DFT results

With r²SCAN, we obtain for the BaSr3W4O4N8 (011) surface (No. 1) (remark: may be polar) a surface energy γ of 1.97 J/m².